DFT results

Calculations on the (011) face of orthorhombic GeOsSe [#31] with r2SCAN+rVV10 (remark: may be polar) yield a surface formation energy of 1.66 J m-2.
Calculations on the (001) surface of Cs2HgZn2SnTe6 [C2/c] with r2SCAN+rVV10 yield a surface formation energy of 0.22 J m-2.
With r2SCAN meta-GGA, we obtain for the (010) face of orthorhombic MgSc4B6 [#65] a surface formation energy of 0.94 J m-2.
With an index that was given by hand, we obtain for tetragonal Os2RuZr6 [#140] (gap: HSE06, wavelength: 365, period: 100, width: 30, height: 150) (remark: with an index that was given by hand) a wire-grid polarizer extinction ratio at 365 nm of 39.5 dB, a transmittance of the wire-grid polariser at a wavelength of 365 nm of 63 %, a thin-film refractive index (n) at λ = 365 nm of 3.30 and an imaginary part of the film's refractive index at 365 nm of 2.62.
Calculations on rhombohedral Hf2MgN2S2 [#166] with HSE06 hybrid DFT yield a theoretical smallest direct gap of 3.52 eV.
Calculations on rhombohedral Pb2S3 [#166] with vdW-DF-cx yield a formation energy per atom of -0.25 eV/atom.
Calculations on TaSe3 [P21/m] with r2SCAN meta-GGA yield a ratio of the second-largest to the largest principal plasma energy of 0.68, a planar-surface αs of 58 %, a luminous transmittance in daylight (10 nm film) of 49 %, a localised surface plasmon Q factor (−ε1/ε2) for 633 nm light of 0.00, a R at 633 nm of 41 % and a reflectance difference between polarizations at 633 nm of 40 points.
With r2SCAN+rVV10, we obtain for the (310) face of monoclinic Nb2Ti [#11] a surface formation energy of 2.64 J m-2.
With HSE06 hybrid DFT, we obtain for tetragonal Al2GaTlAs4 [#113] a theoretical band gap of 0.96 eV.
Calculations on orthorhombic AgCuLi3NaSb2 [#25] with r2SCAN+rVV10 yield a ρ of 5.41 g/cm^3, a decomposition energy (negative if stable) of 50 meV/atom and an atomization energy per atom of 2.79 eV/atom.
Calculations on rhombohedral PbAg3Li3Br8 [#160] with G0W0@r2SCAN yield a theoretical direct–fundamental quasiparticle gap difference (G₀W₀, electron–hole interaction neglected) of 0.00 eV.
With r2SCAN meta-GGA, we obtain for the (310) face of cubic W3Ge [#223] an E_vac − EF of 4.52 eV.
Calculations on tetragonal Hf2O3 [#115] with r2SCAN meta-GGA yield a formation energy per atom of -3.32 eV/atom.
Calculations on the (10-11) face of hexagonal AlBeY [#187] with DFT (PBEsol) yield a surface formation energy of 1.26 J m-2.
Calculations on tetragonal PtNiCo2 [#131] with r2SCAN meta-GGA yield a maximum atomic magnetic moment μ_max of 2.15 μB, a volume magnetization μ0M of 1.26 T, an abs((N_↑ − N_↓)/(N_↑ + N_↓)) at EF of 59 % and an energy gain of the FM state over the most stable alternative spin configuration of 117 meV per magnetic atom.
With r2SCAN+rVV10, we obtain for tetragonal Ge5AsTe4 [#139] a current spin polarisation (positive for majority spin) of 0.00 %, a r.m.s. velocity on the Fermi surface of 7.23 10⁵ m/s, a minimum plasma frequency over all directions of 2.26 eV, a resistivity–MFP product of 17.5 10⁻¹⁶ Ω m², a best-axis ρλ product of 12.8 10⁻¹⁶ Ω m² and a ρλ along the worst axis of 62.2 10⁻¹⁶ Ω m².